crystal; case; theory; remark; mean distance from N to 3 Si neighbours (for the defect's N) [Å]
Si (elemental silicon); (N_Si–Sn_Si) defect complex, q = +1, C3v; PBEsol at r2SCAN's lattice; may depend on the cell's size and k-points; 1.947